DFT results

| Crystal | Space group | Case | Method | Remark | Electron band mass [m_0] |
|---|---|---|---|---|---|
| rhombohedral InSc3YN5 | R3m | - | PBE | - | 0.36 |
| monoclinic SnSi11 | Cm | -2.25% uniaxial strain along [001], other dimensions held | LDA | doubtful | 0.29 |
| hexagonal MoWSe4 | P-6m2 | +2% biaxial strain in the (0001) plane, other dimensions held | PBE+D3(BJ) | doubtful | 0.57 |
| hexagonal Sr2BaCl6 | P-6 | -4.5% biaxial strain in the (0001) plane | r²SCAN | - | 0.57 |
| hexagonal GaInY2O6 | P-6m2 | +1% biaxial strain in the (0001) plane | PBEsol | - | 0.37 |
| monoclinic B5NP4 | Cm | -3% uniaxial strain along [010], other dimensions held | GFN1-xTB (tight binding) | - | 0.61 |
| Sc2InBN4 | P3m1 | - | PBE | - | 0.23 |
| orthorhombic ZnSiO3 | Pbcm | - | PBEsol | - | 0.46 |
| rhombohedral HgCaMg2O4 | R3m | - | PBE+D3(BJ) | - | 0.36 |
| PbB2SiO6 | R-3 | - | PBE | - | 1.45 |
| RbAgCl2 | P-3m1 | - | PBE+D3(BJ) | - | 0.36 |
| monoclinic PtHfS4 | P2/m | +1.5% biaxial strain in the (100) plane | PBE+D3(BJ) | - | 0.43 |
| monoclinic Ge4SSe2Te | Cm | - | PBE | - | 0.21 |
| hexagonal La2O3 | - | - | PBEsol | doubtful | 1.41 |
| monoclinic HgCdCl2Br2 | P21/m | -1.6% uniaxial strain along [010] | PBE+D3(BJ) | - | 0.35 |
| trigonal Al2GaB3N6 | P3m1 | +4.5% shear strain between [11-20] and [1-100] | AM05 | - | 0.58 |
| elpasolite InKRb2F6 | - | - | r²SCAN | - | 0.56 |
| tetragonal WMoO6 | P4/mmm | - | PBEsol | doubtful: the gap is so narrow that the bands may be inverted | 0.21 |
| NaLuHf2O6 | Pmm2 | - | PBE | - | 0.44 |
| Sb2Se2Te | - | two-dimensional structure, +1.5% uniaxial strain in its plane, at right angles to a shortest lattice vector | r2SCAN+D4 | - | 0.12 |
| rhombohedral Al2Sc2YN5 | R3m | +1.5% biaxial strain in the (10-10) plane, other dimensions held | PBE | doubtful: the gap is so narrow that the bands may be inverted | 0.31 |
| orthorhombic HfF2I2 | Cmmm | at 1 GPa | LDA | - | 1.08 |
| tetragonal BiAgO2 | P4mm | - | r²SCAN | doubtful: the gap is so narrow that the bands may be inverted | 0.47 |
| rhombohedral SnCaNCl | R3m | - | PBEsol | - | 0.93 |